Calculations on PuGa3 (R-3m) with r2SCAN yield a formation energy from the elements of -0.47 eV/atom.
With r2SCAN, we obtain for the 193Ir Mössbauer spectrum of Sr3IrAg (C2/m) an Ir isomer shift relative to Ir metal of 2.21 mm/s.
With r2SCAN+rVV10, we obtain for CaLa5S6 (C2/m) a shear elastic modulus of 44.0 GPa, a Young's modulus of 112 GPa, a Poisson's ratio (μ) of 0.27, a density of 5.16 g/cc, a K of 82.8 GPa and a universal anisotropy of 1.9.
With r2SCAN+rVV10, we obtain for monoclinic Rb2Li2PuSe4 (rubidium lithium plutonium selenide) (C2/m) a shortest Li–Se distance of 2.52 angstrom, a shortest Pu–Se distance of 2.83 angstrom and a shortest Rb–Se distance of 3.48 angstrom.
Calculations on hexagonal Zn2Cr3O8 (zinc chromium oxide) (P6_3mc) with HSE06 yield a calculated energy band gap of 1.90 eV.
With HSE06, we obtain for orthorhombic NaLi2MnO4 (sodium lithium manganese oxide) (Pmn2_1) a calculated energy band gap of 3.63 eV.
Calculations on orthorhombic CaPdAs (calcium palladium arsenide) (Pnma) with r2SCAN yield an Eg (r2SCAN, no SOC) of 0.24 eV.
Calculations on TaMoC (C2/m) with r2SCAN yield an atomic volume of 13.2 Å^3/atom.
Calculations on monoclinic TlCu2F4 (thallium copper fluoride) (C2/c) with r2SCAN yield a μ_0M_s of 0.11 T and a spin polarization at EF of -100 %.
With r2SCAN, we obtain for orthorhombic Ba-Ca-Au compound BaCa2Au2 (Cmc2_1) an average Bader volume of Ba of 32.0 Å³, an average Bader volume of Ca of 16.9 Å³ and an average Bader volume of Au of 46.3 Å³.
Calculations on monoclinic Pb2VO(AsO4)2 (P2_1/c) with r2SCAN+U yield a Weiss constant θ of 5.5 K.
With HSE06, we obtain for monoclinic C8H8O6Zn (C2/c) a calculated direct band gap of 4.50 eV and a calculated band gap with SOC of 4.50 eV.
Calculations on Y3Te4 (C2/m) with r2SCAN+rVV10 yield a reflectance at 450 nm of 33 %, a reflectance at 550 nm of 29 %, a reflectance at 633 nm of 22 % and a reflectance at 650 nm of 21 %.
With r2SCAN, we obtain for KTa(PO4)2 (P-3) a ⟨q_Bader⟩(K) of 0.92 e, a ⟨q_Bader⟩(Ta) of 3.16 e, a ⟨q_Bader⟩(P) of 3.89 e and a ⟨q_Bader⟩(O) of -1.48 e.
Calculations on orthorhombic Ni5GeAs2 (Immm) with r2SCAN yield a shortest Ni–As distance of 2.33 angstrom and a shortest Ni–Ge distance of 2.50 angstrom.
With r2SCAN+U+rVV10, we obtain for triclinic C20H28CoNa2O26 (P-1) a depth of the opposite-spin VBM below the overall VBM of 0.58 eV and an energy of the other spin channel's band edge above the conduction band minimum of 0.00 eV.
Calculations on monoclinic Ni-Cu compound NiCu3 (P2/m) with r2SCAN yield a ⟨ε2^inter⟩ (800–2500 nm) of 31.
With r2SCAN, we obtain for YPd8P2 (C2/m) a small-sphere absorption in water over the 400–700 nm range of 19 μm²/μm³ and a small-sphere absorption in water over the 700–1350 nm range of 4.7 μm²/μm³.
With r2SCAN, we obtain for ScMgCo (Cmcm) a shortest Co–Co distance of 2.35 angstrom, a shortest Sc–Co distance of 2.64 angstrom and a shortest Mg–Co distance of 2.84 angstrom.
Calculations on C16H12BrNO (P-1) with r2SCAN+rVV10 yield an atomic volume of 9.9 Å^3/atom.
Calculations on Ca3In2P4 (C2/c) with r2SCAN yield a Pugh ratio (K/G) of 1.75, a longitudinal sound velocity vL of 4.84 km s⁻¹, a transverse sound velocity of 2.75 km s⁻¹, an average speed of sound of 3.06 km s⁻¹, a Debye characteristic temperature of 311 K and a lower limit of lattice thermal conductivity of 0.67 W m⁻¹ K⁻¹.
With r2SCAN, we obtain for orthorhombic Sr-Mg-Al compound Sr3Mg2Al9 (Immm) a 11 component of the elastic stiffness tensor in Voigt notation of 106 GPa, a 12 component of the elastic stiffness tensor in Voigt notation of 42.4 GPa, a 13 component of the elastic stiffness tensor in Voigt notation of 24.1 GPa, a 22 component of the elastic stiffness tensor in Voigt notation of 77.9 GPa, a 23 component of the elastic stiffness tensor in Voigt notation of 30.4 GPa and a 33 component of the elastic stiffness tensor in Voigt notation of 89.9 GPa.
Calculations on orthorhombic NiIrGe (nickel iridium germanide) (Pnma) with r2SCAN yield a 3d orbital population per Ni atom (occupied states) of 8.9, a Ni 3d-band center vs. EF (occupied states) of -1.92 eV, a 5d orbital population per Ir atom (occupied states) of 8.1, an Ir 5d-band center vs. EF (occupied states) of -3.41 eV, a 4s orbital population per Ge atom (occupied states) of 1.4 and a Ge 4s-band center vs. EF (occupied states) of -10.37 eV.
With r2SCAN+rVV10, we obtain for C18H12Lu2O14 (P-1) a 11 component of the elastic stiffness tensor in Voigt notation of 56.8 GPa, a 12 component of the elastic stiffness tensor in Voigt notation of 28.8 GPa, a 13 component of the elastic stiffness tensor in Voigt notation of 31.2 GPa, a 22 component of the elastic stiffness tensor in Voigt notation of 57.9 GPa, a 23 component of the elastic stiffness tensor in Voigt notation of 26.6 GPa and a 33 component of the elastic stiffness tensor in Voigt notation of 104 GPa.